Simulation summary

amorphous HfO2 with 6.7 OH per nm², reaction O-H* + GaMe3 → O-GaMe2* + CH4 (GaMe3 = trimethylgallium) at a full inhibitor layer of aniline (bound by aniline + OH* → C6H6N* + H2O; 4.2 per nm²), less one molecule per cell,, 1.19 nm² cell, gas at 10 Pa / transition-state theory on r²SCAN+rVV10 (remark: not checked against measurements; one patch of a glass that a learned potential made; with estimated vibrations) / decadic logarithm of the rate constant for release of the gaseous product from the surface in s⁻¹ at 250 °C 12.1 / log10 of the reaction probability per impingement at T = 250 °C -5.2
methylated a-SiO2 (SiOCH model) with 2.8 Si-CH3 and 1.4 OH per nm², reaction C4H7O2* + H2 → nPrCOOH + H* at a full inhibitor layer of butanoic acid (bound by nPrCOOH + OH* → C4H7O2* + H2O; 0.7 per nm²), supercell area 1.45 nm², p_gas = 10 Pa / transition-state theory on r²SCAN+rVV10 (remark: this method missed its lab check on layers' densities and losses; one patch of a glass that a learned potential made; the slab may have a lower form) / decadic logarithm of the rate constant for release of the gaseous product from the surface in s⁻¹ at 250 °C 11.9 / log10 of the reaction probability per impingement at T = 250 °C -17.2